Task: estimate the RPBE on r²SCAN geometries result for the recoil ejection of Si from the surface of bare Si(111), with adatoms and rest atoms (2×2) (kick along the outward normal to the Si atom, which has 3 Si-Si bonds to the surface and lies 0.70 Å below the highest atom, 1.54 nm² cell at 0 K) (remark: the same calculation in r2SCAN missed its lab check on differences between elements' cohesive energies).
Answer: vertical dissociation energy for removing a neutral silicon atom at fixed geometry 5.97 eV